Calculated properties

Li2PbMgO4 (Pmn21) / a fit to the RPA's screening (on r2SCAN's bands) / screening parameter μ: 1.28 Å⁻¹
lithium orthoantimonate (Li3SbO4) (I-43m, no. 217) / a fit to the RPA's screening (on r2SCAN's bands) / screening parameter μ: 1.41 Å⁻¹
V2ZrCaO8 (I-4m2, no. 119) / a fit to the RPA's screening (on r2SCAN's bands) / screening parameter μ: 1.38 Å⁻¹
stannite CdCu2SiTe4 / a fit to the RPA's screening (on r2SCAN's bands) / screening parameter μ: 1.18 Å⁻¹
Cd3BeS4 (I-42m) / a fit to the RPA's screening (on r2SCAN's bands) / screening parameter μ: 1.26 Å⁻¹
ZnHg2Te3 (Cc, no. 9) / a fit to the RPA's screening (on r2SCAN's bands) / screening parameter μ: 1.14 Å⁻¹
thortveitite (scandium disilicate) / a fit to the RPA's screening (on r2SCAN's bands) / screening parameter μ: 1.44 Å⁻¹
BaBiZnF7 (P21/c) / a fit to the RPA's screening (on r2SCAN's bands) / screening parameter μ: 1.38 Å⁻¹
GaPrTe2 (P2_1/m, no. 11) / a fit to the RPA's screening (on r2SCAN's bands) / screening parameter μ: 1.21 Å⁻¹
MoLi3O4 (I-42m, no. 121) / a fit to the RPA's screening (on r2SCAN's bands) / screening parameter μ: 1.39 Å⁻¹
alpha-AgSbS2 (C2/c) / a fit to the RPA's screening (on r2SCAN's bands) / screening parameter μ: 1.26 Å⁻¹
Mg3Nb6O11 (P-3m1) / a fit to the RPA's screening (on r2SCAN's bands) / screening parameter μ: 1.41 Å⁻¹
Cu2GeSeS2 (Cc) / a fit to the RPA's screening (on r2SCAN's bands) / screening parameter μ: 1.25 Å⁻¹
gallium niobate (GaNbO4) (C2/m, no. 12) / a fit to the RPA's screening (on r2SCAN's bands) / screening parameter μ: 1.39 Å⁻¹
MgCd2ZnTe4 (I-4) / a fit to the RPA's screening (on r2SCAN's bands) / screening parameter μ: 1.12 Å⁻¹
chalcopyrite magnesium silicon arsenide / a fit to the RPA's screening (on r2SCAN's bands) / screening parameter μ: 1.16 Å⁻¹